Compound & Space group & Functional & Remark & Mixing energy relative to Ba3W2O9 and Sr3W2O9 in the R-3m structure [meV per atom] \\
\hline
Ba2SrW2O9 & R-3m & MACE-MPA-0+D3(BJ) (machine-learned potential) & doubtful: the cell and its end members may not have kept one structure & -9.279 \\